Calculated properties

Formula; Symmetry; System; Method; Remark; Result; expt.
Mg₅Te₄S; I-4; temperature: 900, bands: hse06, carriers: electrons, doping: 19; strained cells' stresses (r2SCAN+rVV10); -; P-wave modulus M as provided to AMSET 62 GPa; -
double perovskite MnNiLu₂O₆; -; temperature: 300, mass of: O, mass: 4.0; Boltzmann equation in r2SCAN+U, with O's mass set to 4; without scattering by spins; "average lattice thermal conductivity at 300 K (BTE, r2SCAN+U) with the atomic mass of one element changed 11.59 W/m-K; phonon thermal conductivity κph in the best heat-conducting direction at 300 K with the mass of one atomic species altered (Boltzmann transport, r2SCAN with a Hubbard U correction) 12.73 W/m-K; minimum over directions of the lattice thermal conductivity κl at 300 K from r2SCAN+U Boltzmann transport with mass substitution on one element 10.44 W/m-K; κL,max/κL,min at 300 K with the mass of one element modified (r²SCAN+U, BTE) 1.22; r2SCAN+U BTE mean phonon thermal conductivity κph at 300 K with no isotope disorder and the mass of one element substituted 11.74 W/m-K; a-axis phonon thermal conductivity κph at T = 300 K (Boltzmann transport, r2SCAN with Hubbard U, one element's mass artificially changed) 11.34 W/m-K"; -
Cu₂SiTeSe₂; Imm2; -; DFT (r2SCAN); -; B0 67 GPa; -
(201)-oriented Ti₈ON₃ surface; C2/m; -; DFT (r2SCAN); -; surface energy per unit area 1.9 J m-2; -
(10-13)-oriented Al₄Fe₃Mn₂ surface; P-3m1; -; DFT (r2SCAN); -; surface energy per unit area 1.7 J m-2; -
Nb₂CaO₆; Pbcn; -; Boltzmann equation in r2SCAN; -; "fraction of the phonon thermal conductivity carried by interband tunneling at 300 K (r2SCAN BTE) 14.00 %; ratio of maximum to minimum directional lattice thermal conductivity at 300 K from the Boltzmann transport equation with the r2SCAN functional 1.93; minimum over directions of the lattice thermal conductivity κl at 300 K from r2SCAN Boltzmann transport 2.98 W/m-K; mean relative spectral width of the phonon modes at 300 K from Boltzmann transport theory at the r²SCAN level 2.00 %; average lattice thermal conductivity at 300 K from the Boltzmann transport equation with r2SCAN 3.96 W/m-K"; -
ScCuBa₂O₄; P4/mmm; -; Boltzmann equation in r2SCAN+U+rVV10; -; "relative contribution of phonon coherences to the lattice thermal conductivity at 300 K (BTE, r2SCAN+U) 6.07 %; κ_lat along the lowest-conductivity axis (T = 300 K, BTE, r²SCAN+U) 3.68 W/m-K; r2SCAN+U Boltzmann-transport phonon thermal conductivity anisotropy factor (highest/lowest direction) at T = 300 K 1.30; average frequency-normalised phonon broadening at 300 K from r2SCAN+U Boltzmann transport calculations 3.59 %; κl,avg (300 K, phonon BTE, r2SCAN+U) 4.42 W/m-K"; -
CrErTeO₆; P-31c; -; r2SCAN+U; -; V/N 12 Å^3/atom; -
NiAsO₃; P-31m; temperature: 300; r2SCAN+U; -; "r2SCAN+U BTE 4ph share of heat-carrying phonon scattering at T = 300 K 3.0 %; mean free path at which the normalized cumulative κph reaches 0.5 at 300 K in r²SCAN+U BTE calculations 88.3 nm"; -
Cu₄KS₃; P4/mmm; -; DFT (r2SCAN); -; heat of formation -0.5 eV per atom; -
Pd₄Ni₃; R-3m; -; DFT (r2SCAN); -; V/N 13 Å^3/atom; -
PtTl₂F₆; P-3m1; -; DFT (r2SCAN); -; V/N 16 Å^3/atom; -
Li2Ni5O9; P1; -; DFT (r2SCAN); -; "1/α at 30.4 nm (TDDFT) 12.3 nm; 1/α at 58.4 nm (TDDFT) 6.6 nm; TDDFT reflectance at 30.4 nm 1.51 %; TDDFT reflectance at 58.4 nm 12.2 %"; -
Ga₃CdBa; I-4m2; -; DFT (r2SCAN); -; heat of formation -0.5 eV per atom; -
Na2HgSnSe4; I-4; wavelength: 470, thickness: 500, diameter: 20, bias: 1.2, gap: HSE06, bands: semilocal; a photodiode's simulation (drift-diffusion, with HSE06's gap and AMSET on r2SCAN's bands); -; "QE (λ = 470 nm) 99 %; J_sat 2847.1 A/cm²"; -
LiNb3O8; P21/c; -; DD-r2SCANH with spin-orbit coupling; -; smallest vertical gap relative to the band gap Eg, both from DD-r2SCANH 0.05 eV; -
WBa₃N₄; Pbca; -; DFT (r2SCAN); -; heat of formation -1.1 eV per atom; -
Ga₂MgGeN₄; I-42m; -; r2SCAN with independent particles and G0W0's gap, at 589 nm; -; "Δn at 589 nm (for hν < direct Eg) 0.018; sub-direct-gap refractive index n(589 nm) 2.20"; -
hexagonal VB₂; -; -; DFT (r2SCAN); -; heat of formation -0.8 eV per atom; formation enthalpy -203.8 kJ/mol (298.15 K)
SnCdCu₂Te₂Se₂; Fmm2; -; r2SCAN+rVV10; -; magnetic moment 0.0 Bohr magnetons per atom; -
Al₃Fe₂Si; Fd-3m; -; DFT (r2SCAN); -; heat of formation -0.3 eV per atom; -
ZnV₂C MAX phase; -; -; DFT (r2SCAN); -; heat of formation -0.4 eV per atom; -
Pt₈Y₂B; Amm2; -; DFT (r2SCAN); -; magnetic moment 0.0 Bohr magnetons per atom; -
Cd₅SeS₄; R3m; -; self-consistent phonons (a learned potential corrected by r2SCAN+rVV10, on DFT's structure as the potential relaxed it when warm); -; "onset temperature of phonon stability (SCPH, ML potential corrected to r²SCAN) 0.0 K; degree of anharmonicity σ at 300 K from SCPH with a machine-learned potential corrected to r2SCAN, neglecting zero-point vibrations 0.27; static ω of the softest cell-doubling phonon (T = 300 K, SCPH, r²SCAN-corrected ML potential) 15 1/cm; static SCPH frequency of the lowest zone-center optical mode at 300 K using an r2SCAN-corrected MLIP 24 1/cm; static frequency of the lowest zone-center optical phonon, if polar, at 300 K (SCPH, r2SCAN-corrected potential) 24 1/cm; lowest static phonon frequency in the supercell at 300 K (SCPH, r2SCAN-corrected potential) 15 1/cm"; -
soda niter (NaNO₃); -; -; hybrid DFT (HSE06); -; "calculated minimum vertical gap between the valence and conduction bands 5.49 eV; mass per unit volume 2.22 g/cm^3; E_hull (compound itself excluded from the hull) -243 meV per atom"; density 2.257 g/cm³ (G0_1 type)
Al2Si2O7; P21/c; -; DFT (r2SCAN); -; "mass per unit volume 3.22 g/cm^3; E_hull (compound itself excluded from the hull) 37 meV per atom; cohesive energy (E_coh) 6.43 eV per atom"; Al2Si2O7 (metakaolinite): density 2.6 g/cm³ (298 K)
Zn₂Au; I4/mmm; -; DFT (r2SCAN); -; "imaginary part of the interband dielectric function averaged over 800–2500 nm 36.1; volume-normalized absorption cross-section of a small spherical particle in water, averaged over λ = 700–1350 nm 1.7 μm² per μm³; volume-normalized absorption cross-section of a small spherical particle in water, averaged over λ = 400–700 nm 14.9 μm² per μm³"; -
Ni₃GeH; Pm-3m; -; r2SCAN+rVV10; the magnetic order is undecided; magnetic moment 0.0 Bohr magnetons per atom; -
GaInZnO₄; R3m; -; strained cells' stresses (r2SCAN); -; P-wave modulus M as provided to AMSET 265 GPa; -
NiTi₂Zr; Cmcm; -; isotropic Eliashberg theory in r2SCAN; -; r2SCAN superconducting transition temperature from isotropic Eliashberg theory including any spin-orbit correction 0.0 K; -
HgMg₄S₅; R3m; -; r2SCAN+rVV10; -; "binding energy of the lowest excitonic state corrected for screening by lattice polarisation 0.0673 eV; lowest-exciton radius r_exc including lattice polarization 13.9 Å; phonon energy at which the cumulative ionic screening reaches 90% of its total 53 meV; ionic-screening reduction in Eb relative to its value with electronic screening only (lowest exciton, direct or indirect) 48 %"; -
V3Re; Fm-3m; gap: HSE06; Meep, on r2SCAN; -; "mask ΔBF between two pitches 15.3 nm; contrast for dense lines and spaces on the mask 91.3 %"; -